GdY7Si8O28 (space group P1)
functional: PBE0
mean atomic volume: 13 Å³/atom